Calculated properties

| Formula | Symmetry | Case | Method | Result |
|---|---|---|---|---|
| Ba₂YAg₅Se₆ | C2/m | - | HSE06, with r2SCAN's spin-orbit correction | theoretical photodiode band gap 1.94 eV |
| AgZn2GaSe4 | I-42m | - | HSE | theoretical band gap 1.9 eV |
| InSnSb | P3m1 | - | r2SCAN+rVV10 | formation energy per atom 0.0 eV/atom |
| ordered In₀.₂₅Al₀.₇₅As | P4̄3m | - | HSEsol | V/N 24 Å³ per atom |
| ordered Sr₀.₈Ca₀.₂O | I4/m | - | AMSET (on r2SCAN's bands) | electron mobility (μe) in the PD 37.7 cm2/V·s; mobility μp of holes in the photodiode material 6.0 cm2/V·s |
| Zr₈C₄O₃ | R3̄m | - | r²SCAN | density 6.78 g/cm³; ΔE vs. competing phases 15 meV atom⁻¹; cohesive energy (E_coh) 7.39 eV/atom; density of states at the Fermi energy 0.31 per eV per atom |
| LaAl₂Si₂ | P3̄m1 | (101̄1) surface | r²SCAN | surface energy per unit area 0.8 J/m2 |
| BaSeF | Cmce | temperature: 300 | r²SCAN | LTC in the direction of easiest heat flow at 300 K from the phonon Boltzmann equation at the r2SCAN level 1.84 W/m-K; direction-averaged phonon thermal conductivity of the isotopically pure crystal at 300 K from the Boltzmann transport equation with r2SCAN 1.67 W/m-K; relative weight of four-phonon processes in the scattering of heat-conducting phonons at 300 K (r2SCAN Boltzmann transport) 10.4 %; cutoff MFP giving half of the total lattice thermal conductivity at 300 K by the BTE with the r2SCAN meta-GGA 15.2 nm; lattice thermal conductivity along the a axis at 300 K from the Boltzmann transport equation with r2SCAN 1.35 W/m-K; κ_lat,b (300 K, BTE, r2SCAN) 1.81 W/m-K |
| ordered Mg₀.₂Zn₀.₈Se | I4̄ | - | r2SCAN, an upper bound | ferroelectric double-well depth 0.0 meV atom⁻¹; polarisation reversal barrier 0.0 meV atom⁻¹ |
| Ag₂ZnSiS₄ | Pc | - | phonons at Γ and the response to a field (r2SCAN) | static dielectric constant εs (AMSET input) 8.5; effective polar optical phonon energy 33 meV |
| K₂Mo₂O₇ | P1̄ | - | HSE | theoretical smallest direct gap 4.87 eV; theoretical band gap with SOC 4.86 eV |
| K₃Cu₃As₂ | R3̄m | temperature: 300 | Boltzmann equation in the hybrid HSE06 | average lattice thermal conductivity at 300 K from the Boltzmann transport equation (HSE06) 0.82 W/m-K; smallest principal value of the HSE06 BTE lattice thermal conductivity tensor at 300 K 0.74 W/m-K; highest-to-lowest directional ratio of lattice thermal conductivity κl at 300 K obtained by solving the BTE with HSE06 1.15; average fractional linewidth Γ/ω at T = 300 K from the HSE06 phonon BTE 4.80 %; ratio of coherences' conductivity κC to total lattice thermal conductivity at 300 K (Boltzmann equation, HSE06) 17.74 % |